Computed values

crystal & experiment & functional & mass per unit volume [g/cm^3] & ΔE vs. competing phases [meV per atom] & cohesive energy per atom [eV per atom] \\
\hline
tetragonal sodium aluminum hydride & density = 1.27 g/cm³ & DFT-r2SCAN & 1.33 & -13 & 2.55 \\